Simulation summary

- rutile SnO2, As incorporated on the O sublattice (AsO), charge state +5, As relaxed off-center, resembling an interstitial–vacancy pair: r2SCAN (remark: its structure depends on the supercell's size) As–Sn distance for the 3rd nearest Sn atom among the neighbors of As and of its initial site 3.48 Å, longitudinal spring constant between arsenic and its 3rd nearest tin atom among the neighbors of its relaxed and initial positions 2.2 eV/Å², 4th shortest As···O contact distance among O atoms adjacent to As or to its initial position 3.64 Å, radial force constant for the 4th shortest As–O contact (counting O atoms neighbouring As or its unrelaxed site) -0.3 eV/Å²